{"formula": "magnesium oxide", "case": "V(Mg)-H(i), charge -1, atom: Mg with 6 O at 1.99 to 2.11 Å, 4.2 Å from the defect", "xc": "PBEsol ΔSCF on r2SCAN geometries", "remark": "such values missed their lab check, which had only other elements; the frozen core may make Mg's shifts 10 to 20% too large", "Mg 2p core-level binding energy shift from the defect-free crystal [eV]": -0.65}
{"formula": "gaseous HSCH", "xc": "ωB97M-V//ωB97X-D3(BJ)", "remark": "not checked against measurements", "adiabatic electron affinity Eea [eV]": 0.36}
{"formula": "silicon", "case": "S(Si) center, charge +1, spin 1/2, about C3v symmetry, nucleus: Si with 4 Si at 2.36 Å, 5.87 Å from the atom with the most spin, mean of 9 alike", "xc": "PBEsol on HSE06 geometries", "remark": "the isotropic part lacks core polarization", "²⁹Si isotropic hf coupling (Axx + Ayy + Azz)/3 [MHz]": -13.8, "axial component b of the ²⁹Si hyperfine tensor (A∥ = a + 2b) [MHz]": -0.39}
{"formula": "wz-AlN with a cation-site B concentration of 4.17%", "case": "stress-free, one quasi-random Al46B2N48 cell, uniform polarization reversal through the layered hexagonal structure", "xc": "HSE06 on r2SCAN+rVV10 geometries", "calculated E_gap (at the transition state) [eV]": 4.44}
{"formula": "transition state for the gas-phase ligand-exchange reaction MoCl4 + SiH2Cl2 → MoHCl3 + SiHCl3", "case": "triplet path", "xc": "ωB97X-V", "total spin population on the atoms of the first reactant": 1.95}
{"formula": "Me-amd* + NH3* → HMe-amd* + NH2* on the Ru(10-15) surface", "case": "HMe-amd: N,N'-dimethylacetamidine, Me-amd: N,N'-dimethylacetamidinate", "xc": "rev-vdW-DF2", "nitrogen-hydrogen distance in the activated complex (bond being broken) [Å]": 1.36, "forming N-H bond distance at the TS [Å]": 1.25, "imaginary frequency of the transition state (magnitude, rigid slab) [cm⁻¹]": 1127, "net atomic Bader charges summed over the adsorbate in the transition state [e]": -0.48, "change in forward activation energy on including zero-point energy [eV]": -0.15}
{"formula": "alpha-quartz SiO2", "sg": "P3221", "case": "Al on Si's site next to interstitial F, charge +1, spin 1/2, about C1 symmetry", "xc": "DD-PBE0 on HSE06 geometries", "remark": "a lower, rearranged state exists; HSE06, which gave the structure, may spread the hole too far", "total aluminum spin population [electrons]": -0.02, "total fluorine spin population [electrons]": 0.00, "total oxygen spin population [electrons]": 1.03, "total silicon spin population [electrons]": -0.02}
{"formula": "pair of neutral Cl and W atoms in vacuum", "case": "lowest electronic state found", "xc": "scalar-relativistic r2SCAN", "energy spacing of the two most stable electronic configurations identified at an interatomic distance of 1.5 Å [eV]": 0.29, "energy spacing of the two most stable electronic configurations identified at an interatomic distance of 1.6 Å [eV]": 0.24, "energy spacing of the two most stable electronic configurations identified at an interatomic distance of 1.8 Å [eV]": 0.30, "energy spacing of the two most stable electronic configurations identified at an interatomic distance of 2 Å [eV]": 0.75}
{"formula": "fluorinated monoclinic HfO2(001), with 7.6 bridging F per nm², after replacing 5.7 O per nm² by 2 F each", "case": "1.05 nm² cell", "xc": "r2SCAN+rVV10", "remark": "the starting surface has a lower form", "q_F from Bader charge analysis, averaged over added F with 1 Hf in the first coordination shell [e]": -0.67, "⟨d(F–Hf)⟩ for added F bonded to 1 Hf [Å]": 1.886}
{"formula": "4-formula-unit SrTiO3 perovskite supercell with 1 Zr substituted for Ti", "case": "stress-free, space group P1, pseudocubic axes a ≤ b ≤ c, single domain at 0 K and fixed strain", "xc": "PBEsol", "remark": "the same calculation in r2SCAN+rVV10 missed its lab check; a very soft mode makes the permittivity uncertain along one axis; the cell is polar, so this may be a frozen ferroelectric's response; omits the quantum motion that keeps real SrTiO3 non-polar", "average static dielectric constant": 90.2, "static k-value in the a direction": 107, "static dielectric tensor component εbb": 111, "static relative permittivity along the c axis": 52.5}
{"formula": "polar Pca2₁ phase of HfO2 with 3.12 cat.% Ca and compensating vacancies on 1.56% of O sites", "case": "(111) film at +2% biaxial strain, one quasi-random Hf31CaO63 cell, uniform polarization reversal with oxygen crossing the cation planes, through Pbcm", "xc": "PBEsol", "remark": "not checked against measurements", "activation barrier for ferroelectric switching [meV per formula unit]": 167.4, "reaction energy of polarization switching, E_final − E_initial, without dopant rearrangement [meV per formula unit]": -1.5, "c-axis spontaneous polarization, half the polarization change on switching [μC/cm²]": 69.6}
{"formula": "amorphous InGaZnO4 of low density (4.75 g/cm³)", "case": "O atom (of a hydroxyl; neighbours Zn at 2.08 Å (which has 4 O), In at 2.20 Å (5 O), In at 2.21 Å (6 O); H at 0.975 Å; 0.98 Å from the defect) at interstitial H (charge -1; as a hydroxyl; nearest metals In at 2.5 Å, Zn at 2.5 Å, In at 2.8 Å, Ga at 2.9 Å and In at 3.0 Å)", "xc": "HSE06 ΔSCF on r2SCAN geometries", "remark": "a learned potential made the glass; metals trap two of the electrons, and in HSE06 such forms are almost never as stable as charge +1; without the cell's charged background, about 0.2 eV higher per unit of positive charge", "oxygen 1s core-level binding energy minus its mean value in the film without defects [eV]": 1.62}